With B3PW91, we obtain for SrCa2In2As4 (P1) (P1 order) (remark: doubtful: it includes the strain energy of another functional's geometry) a total-energy difference E − E(ordered C2/m) of 8.359 meV per atom.
With PET-OMAD-S (machine-learned potential), we obtain for Cd4BeSTe4 (R3m) a C44 of 14.51 GPa, a ν_VRH of 0.341, a polycrystalline P-wave velocity of 3.475 km/s, a v_t (polycrystal) of 1.707 km/s and a Debye temperature from elastic wave velocities of 184.2 K.